Simulation summary

We ran PBE+D3(BJ) on rhombohedral S1 Ta1 Te1 in R3m, no. 160 (same cell size and shape as MoSTe) and found that its mean distance to the nearest neighbour is 2.549 Å and its mean distance from the Ta site to its 6 nearest neighbours is 2.608 Å.